formula, system, functional, remark, change in adsorption energy relative to the clean surface (positive = weaker binding) [eV]
O2 adsorbed on Ru(10-15) already carrying 8.9 O adatoms per square nanometre, supercell area of 1.35 nm², r2SCAN+rVV10//rev-vdW-DF2, "the same calculation in rev-vdW-DF2 missed its lab check on clean surfaces; the layer rearranges into a higher form than its reference, and a lower one may exist; an adsorbed state may be short-lived; it may split as it lands; the search may have missed a lower arrangement of the layer", 1.02
MoOI2 adsorbed on Mo(110) precovered with 14.3 Si per nm², 1.12 nm² cell, optB88-vdW//rev-vdW-DF2, the same calculation in rev-vdW-DF2 missed its lab check on clean surfaces; the surface itself rearranges; an adsorbed state may be short-lived, 2.66
SiH2Cl2 adsorbed on Ni/Si-terminated NiSi(111) precovered with 1.9 acac per nm², "1.54 nm² cell, acac: acetylacetonate", optB88-vdW//rev-vdW-DF2, the same calculation in rev-vdW-DF2 missed its lab check on clean surfaces; the clean surface's cell may differ in width; it binds differently on the clean surface, 0.01
Ni(iPr-amd)2 adsorbed on Al/Ni-terminated NiAl(110) precovered with 7.3 CH3 per nm², "1.64 nm² cell, iPr-amd: N,N'-diisopropylacetamidinate", RPBE//rev-vdW-DF2, the same calculation in rev-vdW-DF2 missed its lab check on clean surfaces; it binds differently on the clean surface, -0.08
H2O adsorbed on Si-terminated CoSi2(111) precovered with 16.1 Si per nm², 1.12 nm² cell, RPBE//rev-vdW-DF2, the same calculation in rev-vdW-DF2 missed its lab check on clean surfaces; it binds differently on the clean surface, 0.07
Ir(MeCp)(cod) adsorbed on Ir(111) precovered with 5.6 NH per nm², "1.61 nm² cell, cod: 1,5-cyclooctadiene", RPBE//rev-vdW-DF2, the same calculation in rev-vdW-DF2 missed its lab check on clean surfaces; the layer has a lower arrangement that the search missed; the search may have missed a lower arrangement of the layer; it binds differently on the clean surface, -0.09
SiH3N(CH3)2 adsorbed on Si-terminated IrSi(011) (axes b < a < c) precovered with 3.8 PF3 per nm², supercell area of 1.57 nm², r2SCAN+rVV10//rev-vdW-DF2, the same calculation in rev-vdW-DF2 missed its lab check on clean surfaces; a pose with a barely broken bond is lower; an adsorbed state may be short-lived; it may split as it lands, 0.83
H adatom on Co/Si-terminated CoSi(100) at an initial Si adatom coverage of 12.8 nm⁻², supercell area of 1.56 nm², RPBE//rev-vdW-DF2, the same calculation in rev-vdW-DF2 missed its lab check on clean surfaces; the clean surface's cell may differ in width, -0.41